Computed values

Calculations on PtAu$_2$In$_2$Bi$_2$ [C2/m] with DFT-HSE06 yield a calculated band gap of 0.0 eV. Calculations on alpha-GeTe [R3m] with GW (G₀W₀@r2SCAN) yield a calculated band gap of 0.7 eV. As measured, it has an optical gap of 0.8 eV (crystalline, approximate absorption edge, probably Burstein-shifted above the true gap). Calculations on barium thorium sulfide (BaTh2S5) [P21/c] with DFT-HSE06 yield a calculated band gap of 2.6 eV. With DFT-HSE06, we obtain for Pr$_6$N$_3$S$_4$Cl [Pnma] (remark: 4f levels left out) a calculated band gap of 1.9 eV. With DFT-r2SCAN, we obtain for Zr$_2$V$_4$Si$_3$C$_3$ [C2/c] a calculated band gap of 0.0 eV. Calculations on BaSr$_2$Fe$_2$N$_4$ [Immm] with DFT-HSE06 yield a calculated band gap of 1.5 eV. With DFT-HSE06, we obtain for CaY$_3$Ti$_4$O$_{12}$ [P1] a calculated band gap of 1.6 eV. With r2SCAN+U, we obtain for NaCaFeF$_6$ [P321] a calculated band gap of 4.0 eV.